Crystal	System	Functional	Remark	Result
S substituting for Si at the coincidence interface of tetragonal WSi2(110) with N-terminated TiN(111)	one solute atom per 0.71 nm², matched at 4:9 surface cells, rotated by 0.2°, TiN strained by 1.2% and 0.4%	r²SCAN	not checked against measurements; an idealized interface, with no sites tried inside the TiN	segregation energy from a substitutional site in bulk WSi2 (negative if bound) (most stable site) -1.80 eV
P substituting for W at the coincidence interface of tetragonal WSi2(110) with Si-terminated 3C-SiC(111)	substituting for W 2.7 Å from the interface plane, one solute atom per 0.71 nm², matched at 4:9 surface cells, rotated by 0.2°, SiC strained by -1.7% and -2.5%	r²SCAN	not checked against measurements; an idealized interface, with no sites tried inside the SiC	segregation energy from a substitutional site in bulk WSi2 (negative if bound) -1.59 eV
C_Si at the (211) twin boundary in C11b WSi2	one solute atom per 0.85 nm²	r²SCAN	not checked against measurements	segregation energy from a substitutional site in bulk WSi2 (negative if bound) (most stable site) -1.85 eV
Si_W substitutional defect at the coincidence-site interface of tetragonal-phase WSi2(110) and Ta-terminated WC-structured TaN(0001)	substituting on the most open W site, one antisite atom per 0.71 nm², matched at 4:9 surface cells, rotated by 0.2°, TaN strained by 3.1% and 2.3%	r²SCAN	not checked against measurements; an idealized interface, with no sites tried inside the TaN	segregation energy from a substitutional site in bulk WSi2 (negative if bound) -4.08 eV